First-principles data

* tetragonal MnFe3N4 (manganese iron nitride) (space group I-42m), Co_Mn, 1 in every 4 substituted: DFT (r2SCAN) density of states within about 0.4 eV of the Fermi energy 0.668 states/eV per atom
* rhombohedral Ag4Mn3Te8 (silver manganese telluride) (space group R-3m), Cr_Mn, 1 in every 6 substituted: r2SCAN+rVV10 density of states within about 0.4 eV of the Fermi energy 0.472 states/eV per atom, spin polarisation near the Fermi level 40.15 %, net magnetic moment of the simulation cell (spin only) 20.79 μB, maximum atom-resolved spin moment 4.122 μB